Compound & Space group & Case & Theory & Result \\
\hline
Y$_{6}$Se$_{5}$ & C2/m & - & r2SCAN meta-GGA & mean absorption of a small sphere in water from 700 to 1350 nm 5.9 μm² per μm³; mean absorption of a small sphere in water from 400 to 700 nm 43.7 μm² per μm³ \\
Be$_{2}$GeO$_{4}$ & I$\bar{4}$2d & temperature: 900, bands: hse06, carriers: electrons, doping: 19 & AMSET (r²SCAN's bands fitted to HSE06's, with spin-orbit coupling) & Seebeck coefficient with 10¹⁹ electrons per cm³ at 900 K by AMSET -308 μV/K; peak power factor with electrons at 900 K by AMSET 7.1 μW/(cm K²); peak figure of merit with electrons at 900 K for an assumed lattice 0.39 \\
Sn2OClF & Cmme & - & r²SCAN+rVV10 & net magnetic moment 0.00 μB/atom \\
VTaO$_{5}$ & Cc & - & r2SCAN meta-GGA & largest coupling of a longitudinal thickness vibration 30.6 %; largest longitudinal piezoelectric stress coefficient 11.15 C/m²; largest transverse coefficient e31,f of a clamped film 5.28 C/m²; largest harvesting figure e31,f²/ε 14.5 GPa; largest coupling of a shear thickness vibration 25.2 % \\
ZnCaSi & P$\bar{6}$m2 & - & r2SCAN meta-GGA & resistivity at 300 K of a square wire 8 nm wide in r2SCAN 48.9 μΩ cm \\
ZB indium(III) phosphide & - & - & r²SCAN+rVV10 & net magnetic moment 0.00 μB/atom \\
BaEuS6 & P-4 & - & PET-OMat, quasi-harmonic to first order (on a structure that the potential relaxed and DFT didn't) & mean linear thermal expansion at 300 K by a learned potential 30.2 10⁻⁶/K; mean Grüneisen parameter at 300 K by a learned potential 2.02; thermal expansion along a at 300 K by a learned potential 21.9 10⁻⁶/K; thermal expansion along b at 300 K by a learned potential 21.9 10⁻⁶/K; thermal expansion along c at 300 K by a learned potential 47.0 10⁻⁶/K \\
Tl3Cu2Se3 & P4mm & wavelength: 633, thickness: 10 & r²SCAN, for the best-conducting or the mean polarisation & energy of the lowest plasmon for the best-conducting or the mean polarisation 0.97 eV \\
Ru$_{2}$TaTi & Fm$\bar{3}$m & - & r2SCAN meta-GGA & density 11.87 g/cm³; energy above competing phases 29 meV/atom; cohesive energy 6.92 eV/atom; states at Fermi level 0.78 per eV per atom \\
Au$_{2}$ScYSi$_{2}$ & P$\bar{6}$m2 & - & DFT (PBEsol) & phonon-limited resistivity at 300 K along the best direction 34.04 μΩ cm; ratio of the highest to the lowest resistivity by direction 2.50; resistivity at 300 K of a square wire 8 nm wide 94.4 μΩ cm \\
ErNaRb$_{2}$F$_{6}$ & Fm$\bar{3}$m & - & r²SCAN, of the electrons alone, at long wavelengths & refractive index 1.435; birefringence 0.000 \\
GaCu$_{2}$Mg & Fm$\bar{3}$m & - & r2SCAN meta-GGA & share of sunlight that a flat surface absorbs 30 %; plasmonic quality −ε1/ε2 at 250 nm 0.90; reflectance at 250 nm 57 %; transmittance of daylight through a film 10 nm thick 16 %; contrast of the reflectance between polarisations at 250 nm 0 points; ratio of the second-greatest to the greatest of the three principal plasma energies 1 \\
B2 caesium hydride & - & - & r²SCAN, averaged at 300 K & mean hole mass 0.58 mₑ \\
BiMgBaCl & P4/nmm & temperature: 300, bands: hse06, carriers: electrons, doping: 19 & r²SCAN's bands fitted to HSE06's (with spin-orbit coupling) & band gap of the bands used, in HSE06 with spin-orbit coupling 1.00 eV \\
GaBe$_{2}$CuS$_{4}$ & I$\bar{4}$ & temperature: 300, bands: hse06, carriers: holes, doping: 19 & derived from HSE06 and from r²SCAN's bands fitted to HSE06's (with spin-orbit coupling) & theoretical band gap with spin-orbit coupling 3.35 eV \\
Sn$_{17}$In$_{2}$ & P1 & - & r²SCAN+rVV10 & density 5.44 g/cm³; energy above competing phases 77 meV/atom; cohesive energy 3.30 eV/atom \\
SnNaP & P6$_{3}$mc & - & r2SCAN meta-GGA & electronic permittivity by r2SCAN 8.99 \\
RaS (radium sulphide) & Cmcm & - & HSE06 with spin-orbit coupling where it matters & mean electron effective mass 0.48 m_e \\
FeLu$_{2}$N$_{3}$ & Immm & - & a learned potential, which relaxed it where DFT didn't & volume, as a learned potential alone relaxes it 11.84 Å³ per atom; formation energy, as a learned potential alone relaxes it -1.294 eV per atom; energy above rivals, as a learned potential alone relaxes it 81 meV per atom \\
PbCd$_{2}$As$_{2}$ & P$\bar{3}$m1 & - & r²SCAN+rVV10 & density 7.74 g/cm³; energy above competing phases -30 meV/atom; cohesive energy 2.54 eV/atom; states at Fermi level 0.01 per eV per atom \\
MoCdMg$_{2}$O$_{6}$ & R3 & - & HSE06 hybrid DFT & theoretical band gap 3.59 eV \\
BaZn2 & Imma & - & r²SCAN+rVV10, from the optical spectrum & plasma energy of the free electrons 3.70 eV \\
InCrSn2Se6 & P-31m & - & r²SCAN+rVV10 & largest atomic moment 2.80 μB; magnetisation 0.00 T; size of the spin polarisation at Fermi level 0.0 %; lead of parallel spins over the best other order -5 meV per magnetic atom \\
CsLuF4 & Cmcm & - & r2SCAN meta-GGA & electronic permittivity 2.08; lowest optical vibration at Γ 9 cm⁻¹; highest vibration at Γ, with the longitudinal shift 527 cm⁻¹ \\